DFT results

| Formula | Space group | Functional | Nearest neighbours (Pd–S) [Å] | Nearest neighbours (Pd–Zn) [Å] | Nearest neighbours (Pd–Pd) [Å] |
|---|---|---|---|---|---|
| Pd8Zn2S | Immm | DFT-r2SCAN | 2.30 | 2.68 | 2.69 |